Simulation summary

N in-diffusion saddle point for the Al termination of RuAl(100), N coverage 5.6 nm⁻² (4 per cell), least strongly bound atom between its lowest-energy surface and subsurface (depth ≤ 2.15 Å) sites, others stay on the surface
functional: rev-vdW-DF2
remark: the saddle leads to a state with another adatom moved
frozen-host vibration frequency of the nitrogen atom for the softer of its two modes transverse to the path: 463 cm⁻¹

excess nitrogen atom in a-Ta50C25N25, in one cell, at the highest saddle of the easiest endless path, with nearby atoms Ta 2.01, C 2.06, Ta 2.09, Ta 2.13 Å away
functional: r2SCAN meta-GGA
remark: a learned potential made the glass; no mode is imaginary here, as the unstable one also moves the host
N vibrational frequency (frozen host, lowest of three modes): 169 cm⁻¹
N vibrational frequency (host atoms fixed, middle of three modes): 459 cm⁻¹
N vibrational frequency (frozen host, highest of three modes): 612 cm⁻¹